We ran vdW-DF-C09 on Cu3Se2 (P-421m) and found that its density of states within about 0.2 eV of the Fermi level is 0.821 states/eV per atom.
We ran GGA-PBE on germanium at the aluminum position in GaAlNP (R3m, no. 160) (1-in-7 replacement) and found that its substitution energy is 1.31 eV.
We ran MACE-MPA-0 (machine-learned potential) on the (010) surface plane of Pt$_{5}$NiGe$_{3}$Si (Amm2, no. 38) (film thickness 5.2 Å) and found that its surface energy is 1.12 J/m2.
We ran GGA-PBEsol on Cd$_{3}$F$_{2}$Br$_{4}$ (I4/mmm, no. 139) and found that its lattice constant a is 7.926 Å, its lattice constant c is 8.523 Å, its density is 4.310 g/cm³, its mean distance to the nearest neighbour is 2.419 Å and its mean distance from Cd to its 2 nearest neighbours is 2.304 Å.
When LaIrGe3 (I4mm) is calculated with r²SCAN, the density of states within about 0.2 eV of the Fermi level is 0.287 states/eV per atom.
When the (100) surface of PdAg3 (I4/mmm) (6.2 Å film) is calculated with PET-OMAD-S (machine-learned potential), the surface energy is 1.30 J/m2.
We ran r²SCAN on antimony at the niobium position (site 1 of 2) in ordered Ta$_{0.25}$Nb$_{0.75}$Se$_{2}$ (P2/m, no. 10) (1-in-6 replacement) and found that its density of states within about 0.4 eV of the Fermi level is 0.452 states/eV per atom.
We ran r2SCAN+D3(BJ) on the (11$\bar{2}$0) surface plane of Ca$_{2}$N (R$\bar{3}$m, no. 166) (film thickness 8.9 Å) and found that its density of states within about 0.2 eV of the Fermi level is 0.309 states/eV per atom.
When vanadium at the niobium position in TaNbRu$_{5}$Co (Immm, no. 71) (1-in-4 replacement) is calculated with r²SCAN, the density of states within about 0.4 eV of the Fermi level is 1.060 states/eV per atom.
We ran GGA-PBE on the (100) surface plane of TiSnO$_{4}$ (I$\bar{4}$m2, no. 119) (film thickness 3.8 Å) and found that its calculated smallest direct gap is 3.297 eV.
When a neutral vacancy on the nitrogen sublattice (site 6 of 8) in GeSi$_{2}$N$_{4}$ (Pm, no. 6) (28-atom supercell) is calculated with PBE+D3(BJ) (remark: doubtful), the net spin moment of the cell is 0.431 μB and the largest spin moment on one atom is 0.095 μB.
When a neutral Gd vacancy in LaGdH6 (R-3m) (32-atom cell) is calculated with GGA-PBE, the mean outward shift of the defect site's first shell of neighbours is 0.189 Å and the largest shift of a host atom is 0.207 Å.